Simulation summary

La2Pt4GeSi3 (P-4m2), neutral La-on-Pt antisite (site 1 of 3), 30-atom cell by DFT-r2SCAN -> avg. 1NN radial relaxation around the defect (+ outward, − inward) 0.352 Å, maximum atomic displacement in the host lattice 0.355 Å
Ti2MoSb (P4/mmm), (110) surface, 12.0 Å film by WC (remark: doubtful: it includes the strain energy of another functional's geometry) -> surface energy σ 1.41 J/m2
Sr2ZnGeN (P21/m) by WC -> calculated VBM–CBM gap 0.00 eV
W3Si5C8 (Pm) by DFT-PBEsol -> electronic density of states near the Fermi level (within about 0.4 eV) 0.361 states/eV per atom
BaAu (Pnma), Zn-on-Au substitution, 1 out of 16 by HSE12s -> electronic density of states near the Fermi level (within about 0.4 eV) 0.594 states/eV per atom
PdNiCu2 (R-3m), (11-20) surface, 5.2 Å film by DFT-HSE06 (remark: doubtful) -> electron work function 4.23 eV
ScAlN2 (Pmc21), Ge substituting for Al, 1 in 8 by DFT-r2SCAN (remark: doubtful: it includes the strain energy of another functional's geometry) -> substitutional energy 4.07 eV
ZrGeSSe3 (P1) by LDA (VWN) (remark: doubtful: it includes the strain energy of another functional's geometry) -> Zr2SSe3–Ge2SSe3 mixing energy (P-1 endmembers as reference) 61.50 meV/atom
SbS2 (C2/m), sheet, 4 layers by HSE06+D3 -> average nearest-neighbor distance ⟨d_NN⟩ 2.297 Å, distance between the outermost atomic planes 18.02 Å, average spacing between neighboring layers 5.197 Å
Ni5AlSe2 (I4/mmm) by r2SCAN+D3(BJ) -> a 3.534 Å, c lattice constant 18.16 Å, density 7.003 g/cm³, average nearest-neighbor distance ⟨d_NN⟩ 2.350 Å, average spacing between neighboring layers 9.082 Å
layered LiCrO2 (R-3m), P-on-O substitution, 1 out of 14 by DFT-PBEsol (remark: not the ground state) -> net μ_spin per cell 20 Bohr magnetons, maximum spin magnetic moment on a single atom 2.349 Bohr magnetons
RbMoPO5Cl (100) (P4/nmm), 6.5 Å thick by DFT-HSE06 -> calculated VBM–CBM gap 3.06 eV